Simulation summary

With GGA-PBEsol, we obtain for a neutral Te vacancy (next to 3 Sb) in a sheet of MnBiSbTe4 (28-atom cell) (remark: doubtful: the moment doesn't fit the electron count, so bands are partly filled on this k-mesh) a total spin moment per cell of 19.56 μB and a largest atomic spin magnetic moment of 4.016 μB.